Calculated properties

We ran r²SCAN on Dy2OS2 (space group Pnma) and found that its rms displacement at 298 K (S, a) is 0.093 Å, its rms displacement at 298 K (S, b) is 0.084 Å and its rms displacement at 298 K (S, c) is 0.081 Å.

We ran r²SCAN on rhombohedral Al3Co3Si (space group R-3m) and found that its rms displacement at 298 K (Co, c) is 0.062 Å, its rms displacement at 298 K (Co, perpendicular to c) is 0.063 Å, its rms displacement at 298 K (Al, c) is 0.065 Å, its rms displacement at 298 K (Al, perpendicular to c) is 0.077 Å, its rms displacement at 298 K (Si, c) is 0.097 Å and its rms displacement at 298 K (Si, perpendicular to c) is 0.063 Å.

We ran r²SCAN on orthorhombic AlPd2Sr2 (space group Fdd2) and found that its rms displacement at 298 K (Sr, a) is 0.109 Å, its rms displacement at 298 K (Sr, b) is 0.116 Å, its rms displacement at 298 K (Sr, c) is 0.109 Å, its rms displacement at 298 K (Pd, a) is 0.115 Å, its rms displacement at 298 K (Pd, b) is 0.104 Å and its rms displacement at 298 K (Pd, c) is 0.115 Å.

We ran r2SCAN+rVV10 on monoclinic ThTe2I2 (space group C2/m) and found that its rms displacement at 298 K (I, a) is 0.142 Å, its rms displacement at 298 K (I, b) is 0.155 Å and its rms displacement at 298 K (I, c) is 0.132 Å.

When HP-KB3O5 is calculated with r²SCAN, the rms displacement at 298 K (K, a) is 0.130 Å, the rms displacement at 298 K (K, b) is 0.129 Å, the rms displacement at 298 K (K, c) is 0.133 Å, the rms displacement at 298 K (B, a) is 0.077 Å, the rms displacement at 298 K (B, b) is 0.069 Å and the rms displacement at 298 K (B, c) is 0.073 Å.

We ran r2SCAN+rVV10 on triclinic Ga2MgTe2Se2 (space group P1) and found that its rms displacement at 298 K (Mg, a) is 0.123 Å, its rms displacement at 298 K (Mg, b) is 0.123 Å, its rms displacement at 298 K (Mg, c) is 0.132 Å, its rms displacement at 298 K (Ga, a) is 0.118 Å, its rms displacement at 298 K (Ga, b) is 0.118 Å and its rms displacement at 298 K (Ga, c) is 0.111 Å.

When orthorhombic Ca3Se2S (space group Immm) is calculated with r2SCAN+rVV10, the rms displacement at 298 K (Ca, a) is 0.092 Å, the rms displacement at 298 K (Ca, b) is 0.093 Å, the rms displacement at 298 K (Ca, c) is 0.092 Å, the rms displacement at 298 K (Se, a) is 0.088 Å, the rms displacement at 298 K (Se, b) is 0.086 Å and the rms displacement at 298 K (Se, c) is 0.087 Å.

We ran r²SCAN on orthorhombic RbF·H2O (space group Pnma) and found that its rms displacement at 298 K (Rb, a) is 0.159 Å, its rms displacement at 298 K (Rb, b) is 0.171 Å, its rms displacement at 298 K (Rb, c) is 0.154 Å, its rms displacement at 298 K (O, a) is 0.240 Å, its rms displacement at 298 K (O, b) is 0.176 Å and its rms displacement at 298 K (O, c) is 0.206 Å.

When orthorhombic ZnCaSrAsP (space group Cmc2_1) is calculated with r²SCAN, the rms displacement at 298 K (P, a) is 0.081 Å, the rms displacement at 298 K (P, b) is 0.091 Å and the rms displacement at 298 K (P, c) is 0.085 Å.

When trigonal PtBiSbO6 (space group P-31c) is calculated with r²SCAN, the rms displacement at 298 K (O, c) is 0.091 Å and the rms displacement at 298 K (O, perpendicular to c) is 0.082 Å.

We ran r²SCAN on kukharenkoite-(La) (Ba2LaC3O9F) and found that its rms displacement at 298 K (Ba, a) is 0.086 Å, its rms displacement at 298 K (Ba, b) is 0.093 Å, its rms displacement at 298 K (Ba, c) is 0.091 Å, its rms displacement at 298 K (La, a) is 0.077 Å, its rms displacement at 298 K (La, b) is 0.074 Å and its rms displacement at 298 K (La, c) is 0.080 Å.

We ran r²SCAN on rhombohedral Au2Sr3 (space group R-3) and found that its rms displacement at 298 K (Sr, c) is 0.134 Å, its rms displacement at 298 K (Sr, perpendicular to c) is 0.134 Å, its rms displacement at 298 K (Au, c) is 0.146 Å and its rms displacement at 298 K (Au, perpendicular to c) is 0.149 Å.